Simulation summary

HSE06 run on Ba8As4SeS [F-43m, No. 216] finished: energy of mixing from Ba4As2S and Ba4As2Se in the Fd-3m structure = 0.845 meV/atom